{"formula": "orthorhombic Ge4Pt", "sg": "Ccce", "case": "(010) facet", "xc": "DFT (r2SCAN)", "surface energy [J/m2]": 0.49}
{"formula": "trigonal Cl6Li2U", "sg": "P-31m", "xc": "DFT (r2SCAN)", "energy of formation [eV/atom]": -2.11}
{"formula": "hexagonal B3Ru2", "sg": "P63/mmc", "case": "(10-12) facet", "xc": "DFT (r2SCAN)", "surface energy [J/m2]": 2.90}
{"formula": "ScPtCu2", "sg": "Pmmn", "xc": "phonons alone in r²SCAN, at 300 K", "mean free path of electrons at 300 K in r2SCAN [nm]": 9.0}
{"formula": "orthorhombic Ni2PdSc6", "sg": "Immm", "xc": "r²SCAN, from the optical spectrum", "plasma energy of the free electrons [eV]": 1.96}
{"formula": "rhombohedral CaF6Ir", "sg": "R-3", "xc": "DFT (r2SCAN)", "density [g/cm³]": 4.81, "energy above competing phases [meV/atom]": -63, "cohesive energy [eV/atom]": 4.45}
{"formula": "Ruddlesden-Popper Sr3Fe2O6", "sg": "I4/mmm", "xc": "r²SCAN+U", "bulk modulus [GPa]": 122}
{"formula": "Li6NBr3", "sg": "P21/c", "xc": "DFT (r2SCAN)", "density [g/cm³]": 2.77, "energy above competing phases [meV/atom]": 17, "cohesive energy [eV/atom]": 3.05}